Calculated properties

| crystal | space group | method | calculated energy band gap [eV] |
|---|---|---|---|
| Ba4 O10 Sn3 | Cmce, No. 64 | DFT-HSE06 | 4.66 |